Calculated properties

hcp Rh in P63/mmc was studied in GFN1-xTB (tight binding), where its total energy with respect to the face-centered cubic phase equals 51.38 meV/atom.